First-principles data

1. clean GaN(11-20), neutral Al atom on Ga's site, 1.14 nm² cell: r²SCAN+rVV10 (remark: this method missed its lab check) segregation energy from the fifth atomic layer to the top atomic layer (negative if favourable) 0.29 eV, segregation energy from the fifth atomic layer to the second atomic layer (negative if favourable) -0.04 eV, ΔE_seg from the 5th to the 3rd atomic layer (negative favours segregation) 0.03 eV, segregation energy from the fifth atomic layer to the fourth atomic layer (negative if favourable) -0.01 eV
2. 4H-SiC(0001):H, neutral B atom on Si's site, 0.98 nm² supercell: HSE06-D3(BJ)//r²SCAN+rVV10 (remark: r2SCAN+rVV10 missed its lab check) segregation energy from the fifth atomic layer to the top atomic layer (negative if favourable) -0.26 eV, ΔE_seg from the 5th to the 3rd atomic layer (negative favours segregation) 0.03 eV, segregation energy from the fifth atomic layer to the top atomic layer, with that site's H gone to the gas as ½ H2 (negative if favourable) -2.09 eV